DFT results

compound; symmetry; case; theory; remark; result; measured
HfN; P63/mmc, #194; -1.6% uniaxial strain along [0001]; DFT (PBE); without LO-TO splitting; highest Γ-point phonon frequency 672 1/cm; -
K2VW5O18; Cmmm; -; DFT (r2SCAN); -; max. atomic spin moment ms 0.740 μ_B; -
MnSn2; I4/mcm, #140; -2.25% biaxial strain in the (100) plane, other dimensions held; LDA (VWN); -; magnetization M 0.6 μB/atom; -
rock-salt CaS; -; +2.4% biaxial strain in the (111) plane, other dimensions held; mBJ; doubtful: the gap is so narrow that the bands may be crossed or inverted; calculated smallest direct gap 0.083 eV; unstrained CaS (NaCl structure, Fm-3m): smallest direct gap 5.34 eV (2 K, at X)